DD-RSH-CAM predicts that Pt substituting for La in rhombohedral LaAlO<sub>3</sub> (R-3c) has a Pt–O nearest-neighbour bond length for charge +3 of 1.95 angstrom, an off-center distance of the Pt dopant, charge state +3 of 0.91 angstrom, a Pt–O nearest-neighbour bond length for charge +1 of 1.87 angstrom, an off-center distance of the Pt dopant, charge state +1 of 0.98 angstrom, a Pt–O nearest-neighbour bond length for charge 0 of 2.03 angstrom and an off-center distance of the Pt dopant, charge state 0 of 0.91 angstrom.